Simulation summary

gaseous Se(tBu)2, name: bis(tert-butyl)selenium
functional: ωB97M-V//ωB97X-D3(BJ)
E(cation, optimized) − E(cation, neutral geometry): -0.10 eV

gaseous BCl2(NiPr2), name: dichloro(diisopropylamino)borane
functional: ωB97M-V//ωB97X-D3(BJ)
E(cation, optimized) − E(cation, neutral geometry): -0.58 eV

gaseous SeH(NiPr2), name: (diisopropylamido)hydridoselenium
functional: ωB97M-V//ωB97X-D3(BJ)
remark: the ion is at best metastable
E(cation, optimized) − E(cation, neutral geometry): -0.96 eV

gaseous TiCl3(dmae), name: trichloro(2-dimethylaminoethoxo)titanium
functional: ωB97M-V//ωB97X-D3(BJ)
energy of the optimised, rearranged cation relative to the vertically ionised molecule: -1.88 eV
negative-ion energy change on relaxing from the neutral's geometry: -0.56 eV